Crystal, System, Theory, d_min(Nb) at the lowest-energy domain-wall site [Å], net Bader charge of Nb at its preferred position at the wall [e], Shortest niobium bond in the energetically preferred domain [Å], Bader charge on Nb in the energetically favoured domain [e]
"Nb_Ta point defect in R3c LiTaO3, located at the 180° domain wall with wall plane (11-20)", "Y wall, q = 0, defect at rhombohedral fractional coordinates (0.5, 0.5, 0.5) of the non-polar parent, wall area per defect 81 Å²", r²SCAN+rVV10, 1.89, 2.90, 1.90, 2.90
Nb substituting for Ti at the 180° domain wall on (110) in tetragonal PbTiO3, "a, b lattice-matched to SrTiO3, defect charge +1 e, position (0.5, 0.5, 0.5) in fractions of the non-polar parent unit cell, 1 defect/91 Å² of domain wall", r²SCAN+rVV10, 1.86, 2.84, 1.84, 2.83